A freestanding sheet of SSeW (No. 164) (1 monolayer) was studied in r2SCAN meta-GGA, where its electron band mass equals 0.33 mₑ.
Within rVV10, orthorhombic lead(II) oxide is found to have an electron band mass of 0.31 mₑ.
Within r²SCAN+rVV10, Bi₂S₃SbScTe₃ (No. 8) (remark: doubtful) is found to have an electron band mass of 0.56 mₑ.
W2Se3S (Cm) was studied in DFT-LDA, where its electron band mass equals 0.56 mₑ.
B₂NP (No. 160) was studied in DFT (PBE), where its electron band mass equals 0.41 mₑ.
Within r2SCAN meta-GGA, strontium zirconium tin oxide (Sr₃ZrSn₂O₉) (No. 65) is found to have an electron band mass of 0.33 mₑ.
A freestanding sheet of ordered W₀.₅Mo₀.₅Se₂ (No. 12) (1 monolayer) was studied in r²SCAN+rVV10, where its electron band mass equals 0.43 mₑ.
Within DFT (PBEsol), AlBNP (No. 26) is found to have an electron band mass of 0.53 mₑ.
A freestanding sheet of PtS₃SeSn was studied in DFT (PBEsol), where its electron band mass equals 0.62 mₑ.
Within DFT (PBEsol), PdPt3Se4S4 (P-1) is found to have an electron band mass of 0.50 mₑ.
cesium lanthanum cadmium nitride (CsLaCdN₂) (No. 36) was studied in DFT (PBE), where its electron band mass equals 0.27 mₑ.
Li₃PSSe₃ (No. 8) was studied in PBE+D4 (remark: doubtful), where its electron band mass equals 1.05 mₑ.
Within r²SCAN+rVV10, a freestanding sheet of BrMoTe₄ (No. 2) (1 monolayer) is found to have an electron band mass of 0.47 mₑ.
Within PW91, cesium calcium mercury fluoride (Cs₂CaHgF₆) (No. 225) is found to have an electron band mass of 0.69 mₑ.
GeO₆PbTi₂ (No. 107) was studied in vdW-DF (remark: doubtful), where its electron band mass equals 1.31 mₑ.
Na3LiBrCl3 (R3m) was studied in DFT (PBE), where its electron band mass equals 0.47 mₑ.